| Crystal | Case | Functional | Remark | Result |
|---|---|---|---|---|
| bare W(110) | reaction SiPh(OMe)3 → C9H13O3Si* + H* (by C-H scission; SiPh(OMe)3 = trimethoxy(phenyl)silane), 1.13 nm² cell | optB88-vdW//r²SCAN+rVV10 | not checked against measurements | ΔE, separated reactants → adsorbed products -3.85 eV |
| clean Ru(0001) | reaction Ru(chd)(CO)3 → C9H7O3Ru* + H* (by C-H scission; Ru(chd)(CO)3 = tricarbonyl(1,3-cyclohexadiene)ruthenium) at a full inhibitor layer of 3-hexyne (bound by hexyne → C6H9* + ½ H2; 3.2 per nm²), 1.57 nm² cell | rev-vdW-DF2//r²SCAN+rVV10 | not checked against measurements; a product has no bond to the surface, and might desorb; the inhibitors move aside, over an unknown barrier | ΔE, separated reactants → adsorbed products 0.69 eV |
| MoOF* dissociation to MoF* + O* at the (111) surface of molybdenum | - | optB88-vdW//rev-vdW-DF2 | this method puts whole depositions too far uphill | reaction energy with each species adsorbed separately 0.17 eV |
| the reaction RhCl(CO)2* → RhCl(CO)* + CO* on Rh(211) | - | rev-vdW-DF2 | this method puts whole depositions too far uphill | reaction energy with each species adsorbed separately -0.51 eV |
| otherwise clean Si(001)-2×1, with its top two layers of Ge | reaction H* + H* → H2(g) (recombinative desorption) at the two atoms of one dimer (Ge-H and Ge-H), 2.36 nm² cell | rev-vdW-DF2//r²SCAN+rVV10 | not checked against measurements; other bonds change too; the surface rearranged as it relaxed | reaction energy to the separated products 0.81 eV; energy of reaction to the adsorbed products (desorption not included) 0.74 eV; E_des of the gaseous product 0.07 eV |
| the reaction Me-amd* → CH3NC(CH3)NCH2* + H* on Ni-terminated δ-Ni2Si(100) (axes b < a < c) | Me-amd: N,N'-dimethylacetamidinate | optB88-vdW//rev-vdW-DF2 | not checked against measurements | reaction energy with each species adsorbed separately 0.27 eV |
| RhCl(CO)₂* + H* → Rh(CO)₂* + HCl* on Si-terminated RhSi(011) (MnP-type, b < a < c) | - | optB88-vdW//rev-vdW-DF2 | this method puts whole depositions too far uphill | reaction energy with each species adsorbed separately 0.67 eV |
| elementary step Ir(CH₂CCH₂)* + * → Ir* + CH₂CCH₂* on Ir(111) | - | RPBE//rev-vdW-DF2 | this method puts whole depositions too far uphill | reaction energy with each species adsorbed separately 0.26 eV |
| amorphous HfO₂ surface bearing 6.7 OH groups per nm² | reaction Hf(NEtMe)4 → HfC12H32N4(H)* (in which the surface's O-H bond parts, with what it took from the surface in brackets; Hf(NEtMe)4 = tetrakis(ethylmethylamido)hafnium) at a full inhibitor layer of bis(dimethylamino)dimethylsilane (bound by SiMe2(NMe2)2 + H* → SiC4H12N* + C2H7N; 1.7 per nm²), less one molecule per cell,, 1.19 nm² cell | optB88-vdW//r²SCAN+rVV10 | not checked against measurements; a product has no bond to the surface, and might desorb; one patch of a glass that a learned potential made | ΔE, separated reactants → adsorbed products -1.91 eV |
| reaction ZrI4* + SiH3* → ZrI3* + SiH3I* on Si-terminated ZrSi2(021) (axes c < a < b) | - | rev-vdW-DF2 | this method puts whole depositions too far uphill | reaction energy with each species adsorbed separately 0.86 eV |
| elementary step CH₂C(O)N* + * → CH₂* + NCO* on Cu(111) | - | optB88-vdW//rev-vdW-DF2 | not checked against measurements | reaction energy with each species adsorbed separately -0.22 eV |
| fluorinated α-Al2O3(0001), with 15.3 F per nm² | ligand transfer F* + SiCl4 → Cl* + SiFCl3, which hands Cl to a top Al atom (originally bonded to 3 O and 3 F; already with 1 Cl in place of as many F), 1.37 nm² cell | HSE06-D3(BJ)//r²SCAN+rVV10 | not checked against measurements; a surface atom is also pulled from its site; the product has a lower form | net reaction energy including product desorption, relative to the separated reactants 1.95 eV; desorption energy (E_des) of the gas-phase product 0.49 eV |